Calculated properties

clean TiN(100) surface, (2,4-dimethylpentadienyl)(ethylcyclopentadienyl)ruthenium adsorbed on a full inhibitor layer of aniline (bound by aniline → C6H6N* + ½ H2; 4.5 per nm²), less one molecule per cell,, lateral cell area 1.78 nm², under 10 Pa of gas / transition-state theory on r2SCAN+rVV10 (remark: not checked against measurements; its electronic state is in doubt; with estimated vibrations) / lg θeq for molecular adsorption at 250 °C, with no reactions considered: -8.5
interstitial oxygen impurity in an asymmetric Σ75 coincidence boundary of fcc iridium, (3 -4 0)/(2 -11 10), 52.2°, MLIP stability rank 16/132 (rank 1 most stable), solute coverage 0.9 atoms/nm² / r²SCAN (remark: not checked against measurements) / segregation energy, E_seg = E(segregated) − E(most stable site in bulk Ir): -1.39 eV
a-InGaZnO₄ (cooling rate 3 K/ps), O atom (bonded to 3 In and 1 Ga; 2.95 Å from the defect) at an O vacancy (charge 0; the missing O was bonded to 3 Ga; nearest metals Ga at 1.7 Å, Ga at 1.9 Å, Ga at 2.4 Å, Ga at 2.8 Å and Zn at 3.3 Å) / r²SCAN (remark: not checked against measurements; a learned potential made the glass; with the core hole its sign may differ) / initial-state O 1s core-level shift (CLS) from the mean O binding energy in the defect-free film: 0.54 eV / initial-state oxygen 1s core-electron binding energy minus that of the same atom without the defect: -0.33 eV
SiH₃Cl adsorbed on Si-terminated PtSi(011) (axes b < a < c) / rev-vdW-DF2 (remark: this method missed its lab check) / ΔE_ads (negative for stable adsorption): -0.32 eV / E_f [SiH₄(g)/HCl(g)/H₂(g) reference]: -1.07 eV
unmodified copper (111), ordered monolayer of the thiol C6H5F9S (R-SH → RS* + ½ H2, R = 1H,1H,2H,2H-perfluorohexyl), surface density 3.04 molecules per nm², 1 in each cell / rev-vdW-DF2 (remark: this kind of calculation missed its lab check; without the metal adatoms that real thiolates bind; such tilts were far too large) / chain tilt with respect to the substrate normal: 50 deg
BCl₃ adsorbed on Si(100)-(2×1) with one OH and one H per dimer, all OH on the same side of the row, non-dissociative adsorption, θ = 0.85 nm⁻² / RPA+rSE@PBEsol//r2SCAN+rVV10 (remark: not checked against measurements; at best metastable, as a reacted form is lower in r2SCAN+rVV10) / binding energy to the surface (negative if bound): -1.08 eV
gas-phase reaction RhCl → Rh + Cl / a collision-limit estimate on PBE0-D3(BJ) (remark: not checked against measurements; spin-orbit coupling is treated only roughly; a ground state's spin is unsure) / log₁₀ of the upper-bound high-pressure-limit rate coefficient in s⁻¹ at 200 °C: -26.4 / log₁₀ of the upper-bound high-pressure-limit rate coefficient in s⁻¹ at 300 °C: -19.2 / log₁₀ of the upper-bound high-pressure-limit rate coefficient in s⁻¹ at 400 °C: -14.2
monoclinic hafnium(IV) oxide, As on the O site, 3-fold O site, q = -1, relaxed with As off-center, no phonon–carrier scattering, defect density 1e20 cm⁻³ / PBEsol (partly with r2SCAN force constants) + T-matrix and Boltzmann transport (remark: the same calculation in r2SCAN missed its lab check on dopants that give free carriers; the defect's scattering is probably a little low; the host's anharmonic force constants fit less well than usual) / average phonon-defect scattering rate at 1.5 THz: 9.6 ns⁻¹ / average phonon-defect scattering rate at 2 THz: 70 ns⁻¹ / average phonon-defect scattering rate at 3 THz: 89 ns⁻¹ / average phonon-defect scattering rate at 4 THz: 88 ns⁻¹ / average phonon-defect scattering rate at 6 THz: 130 ns⁻¹ / average phonon-defect scattering rate at 8 THz: 140 ns⁻¹
magnesium monoxide, Hf on the Mg site, q = +2, defect density 1×10²⁰ cm⁻³, without phonon-carrier scattering / HSE06 (partly with r2SCAN force constants) + T-matrix and Boltzmann transport (remark: the same calculation in r2SCAN missed its lab check on dopants that give free carriers; the defect's scattering is probably a little low) / average rate of phonon scattering by defects at 2 THz from bond-stiffness changes alone: 0.079 ns⁻¹ / average rate of phonon scattering by defects at 3 THz from bond-stiffness changes alone: 0.62 ns⁻¹ / average rate of phonon scattering by defects at 4 THz from bond-stiffness changes alone: 2.1 ns⁻¹ / average rate of phonon scattering by defects at 6 THz from bond-stiffness changes alone: 11 ns⁻¹ / average rate of phonon scattering by defects at 8 THz from bond-stiffness changes alone: 88 ns⁻¹ / average rate of phonon scattering by defects at 12 THz from bond-stiffness changes alone: 200 ns⁻¹
loss of one H atom from adsorbed CH₃NC(CH₃)NCH to the Ru(0001) surface, leaving CH₃NC(CH₃)NC* and H* / rev-vdW-DF2 / C-H bond length in the transition state (breaking bond): 1.45 angstrom / rigid-slab imaginary frequency at the first-order saddle point, given as a positive number: 626 1/cm / net charge on the adsorbate at the saddle point (Bader partitioning): -0.65 e / zero-point vibrational energy correction to the forward reaction barrier: -0.15 eV
surface step CH₃C(CH₂)O* + O* → CH₃C(CH)O* + OH* on the (110) face of molybdenum / harmonic transition-state theory on RPBE//rev-vdW-DF2 / 200 °C forward rate constant per site at unit coverages, log10(k/s⁻¹): -1.1 / 300 °C forward rate constant per site at unit coverages, log10(k/s⁻¹): 1.4 / 400 °C forward rate constant per site at unit coverages, log10(k/s⁻¹): 3.1 / log10 of the reverse rate constant in s⁻¹ at 300 °C, per site at unit coverages: 7.3
pristine (010) facet of Pnma NiSi (smallest lattice constant b), surface Ni atom (bonded to 4 Si, and to Cl of the adsorbate; 0.3 Å above the adsorbate-free surface's top heavy atom) beside intact adsorbed HfCl4, surface concentration Γ = 0.89 nm⁻² / r2SCAN ΔSCF on r2SCAN+rVV10 geometries (remark: its lab check passed, but had no case like this; the thin slab distorts; the surface is metastable, as it has a lower form) / Ni 2p3/2 BE shift from the substrate signal: -0.84 eV / ΔBE_initial(Ni 2p3/2) vs. substrate peak: -0.79 eV / screening component of the substrate-referenced nickel 2p3/2 binding-energy shift: -0.05 eV
H-occupied O vacancy in amorphous Ga-Zn oxide with Ga:Zn = 1:2, averaged over sites / DD-PBE0 (remark: a learned potential made the glass; not checked against measurements) / lowest single-hop barrier from metal-bound H to hydroxyl, charge state +1: 1.42 eV / lowest single-jump barrier, M–H → M′–H, charge +1: 1.88 eV
C (Fd-3m), interstitial Co, in the lowest form on its migration path / GGA-PBEsol (remark: a rival form or path lies close; the same calculation in r2SCAN missed its lab check) / lowest eigenvalue of the elastic dipole tensor in charge state +1, with the Fermi level at the VBM (positive for lattice expansion): 28.3 eV / elastic dipole tensor, middle principal component, q = +1, EF at VBM, positive if the defect expands the lattice: 38.9 eV / largest principal value of the elastic dipole tensor in charge state +1 with the Fermi level at the VBM (positive for lattice expansion): 53.4 eV
splitting of a free WOF molecule into neutral WF and O fragments / ωB97M-V//ωB97X-D3(BJ) (remark: not checked against measurements) / bond dissociation energy (BDE) at 0 K: 7.63 eV
HfSiO4 (I41/amd), F on O's site, charge 0, spin 1/2, about Cs symmetry, nucleus: O with 1 Si at 1.61 Å and 2 Hf at 2.17 Å, 1.61 Å from the atom with the most spin / HSE06 (remark: this charge is never the stable one) / ¹⁷O hyperfine coupling (Axx + Ayy + Azz)/3: -66.5 MHz / axial component of the ¹⁷O hyperfine tensor, (A∥ − A_iso)/2: -9.28 MHz / local spin population from Voronoi analysis: 0.058 electrons / site-projected net spin of s character (PAW sphere): 0.007 electrons / spin-up minus spin-down p occupation in the atom's PAW sphere: 0.038 electrons
reaction Ru(acac)2* → Ru(acac)* + acac* on Ru/Si-terminated CsCl-type RuSi(110), acac: acetylacetonate / rev-vdW-DF2 (remark: the surface itself rearranges; DFT didn't follow the whole path) / Ru-O bond length in the transition state (breaking bond): 2.55 angstrom / rigid-slab imaginary frequency at the first-order saddle point, given as a positive number: 99 1/cm / net charge on the adsorbate at the saddle point (Bader partitioning): -1.52 e / zero-point vibrational energy correction to the forward reaction barrier: -0.05 eV
the reaction CHNH* → CH* + NH* on Al-terminated Al3Ti(110) / RPBE//rev-vdW-DF2 / intrinsic activation energy of the surface step, from the adsorbed reactant: 0.62 eV
gas-phase electron-impact dissociative ionization RuCl₂(CO) + e⁻ → Cl⁺ + RuCl(CO) + 2e⁻ / PBE0-D3(BJ)//ωB97X-D3(BJ) (remark: not checked against measurements; a ground state's spin is unsure) / Eth (thermochemical, 0 K): 16.41 eV
Mg substituting for Mo in free-standing monolayer 2H-MoTe₂ / HSE06 (remark: such sites, shapes and spins missed their lab check) / QB(Mg) at q = -1: 1.62 e / distance from Mg to the nearest Te atom, charge state q = -2: 2.84 angstrom / QB(Mg) at q = -2: 1.62 e
amorphous Al₂O₃ with 7.2 OH per 100 Å² of surface, reaction HfCp2Cl2 → Hf(C5H5)2Cl* + Cl* (HfCp2Cl2 = dichlorobis(cyclopentadienyl)hafnium), lateral cell area 1.11 nm², under 10 Pa of gas / transition-state theory on r2SCAN+rVV10 (remark: this method missed its lab check on sticking probabilities; one patch of a glass that a learned potential made; the product can fall back, so it assumes a further step that takes 1 s; the product isn't quite the equation's; the slab has a lower form) / base-10 logarithm of the per-site net rate in s⁻¹ at 150 °C, assuming no competing reactions: 1.0 / base-10 logarithm of the per-site net rate in s⁻¹ at 250 °C, assuming no competing reactions: -1.2 / base-10 logarithm of the per-site net rate in s⁻¹ at 350 °C, assuming no competing reactions: -3.4 / base-10 logarithm of the per-site net rate in s⁻¹ at 450 °C, assuming no competing reactions: -4.9
a-In-Ga-Zn-O (In:Ga:Zn = 3:1:1) containing an H_i defect / HSE06 (relaxed in HSE06) (remark: a learned potential made the glass; not checked against measurements; leaves out levels buried in the valence band; some of its traps are shallow in r2SCAN, and may ionise in a larger cell) / standard deviation over sites of the filled Kohn-Sham defect level (charge -1, as a hydroxyl beside two trapped electrons): 0.28 eV
HCl on the (0001) face of β-Si₃N₄ carrying 6.0 Si–H and 6.0 NH per square nanometre, non-dissociative adsorption, θ = 0.67 nm⁻² / CCSD(T)-corrected RPA+rSE//r2SCAN+rVV10 (remark: not checked against measurements) / binding energy to the surface (negative if bound): -0.26 eV
diffusion of subsurface O toward the Rh(111) surface, adsorbate density 5.3 O nm⁻² (3/cell), subsurface-to-surface path of the weakest-bound atom between its lowest-energy sites, initial depth up to 2.15 Å, remaining adsorbates on the surface / rev-vdW-DF2 + harmonic transition-state theory (remark: not checked against measurements) / log₁₀(k/s⁻¹) at 200 °C: 11.9 / log₁₀(k/s⁻¹) at 300 °C: 12.1 / log₁₀(k/s⁻¹) at 400 °C: 12.2